Calculated properties

NbMo2CrN4 (space group P-3m1, #164) | MACE-MPA-0 (machine-learned potential) | enthalpy of formation -0.56 eV per atom